{"formula": "tetragonal ordered In0.4Al0.6As", "sg": "I-4m2", "xc": "r2SCAN", "lowest optical phonon at the zone centre (negative if imaginary) [cm⁻¹]": 50.68, "mean lattice thermal conductivity at 300 K [W/(m K)]": 21.21, "lattice thermal conductivity across the c axis at 300 K [W/(m K)]": 25.21, "mean lattice thermal conductivity at 300 K with a single isotope of each element [W/(m K)]": 21.24}
{"formula": "Co2NiSi3P6", "sg": "C2", "case": "+2.4% biaxial strain in the (010) plane", "xc": "r2SCAN", "lowest optical phonon at the zone centre (negative if imaginary) [cm⁻¹]": 67.16}
{"formula": "orthorhombic ordered TaGe0.5Si1.5", "sg": "Amm2", "xc": "PBEsol", "lowest optical phonon at the zone centre (negative if imaginary) [cm⁻¹]": 116.0, "electron-phonon coupling constant λ": 0.276, "electrons' mean free path at 300 K [nm]": 13.63}
{"formula": "tetragonal ordered In0.75Ga0.25As", "sg": "P-4m2", "case": "(110) biaxial strain, ε = +0.75%", "xc": "r2SCAN", "lowest optical phonon at the zone centre (negative if imaginary) [cm⁻¹]": 49.24}
{"formula": "rhombohedral Sc6TeS12", "sg": "R-3", "xc": "PET-OMat-S (machine-learned potential)", "lowest optical phonon at the zone centre (negative if imaginary) [cm⁻¹]": 85.44}
{"formula": "InAl4As2Sb3", "sg": "Cm", "case": "-1% uniaxial strain along [010]", "xc": "PBEsol", "lowest optical phonon at the zone centre (negative if imaginary) [cm⁻¹]": 39.01}
{"formula": "BaRh2Zn3", "sg": "P6/mmm", "xc": "PBEsol", "lowest optical phonon at the zone centre (negative if imaginary) [cm⁻¹]": 68.35}
{"formula": "trigonal AlSiCN", "sg": "P3m1", "case": "(0001) biaxial strain, ε = +1.2%", "xc": "r2SCAN", "lowest optical phonon at the zone centre (negative if imaginary) [cm⁻¹]": 259.3, "mean electronic relative permittivity": 5.391, "long-wavelength refractive index (mean over directions)": 2.322, "birefringence (extraordinary less ordinary index)": -0.018}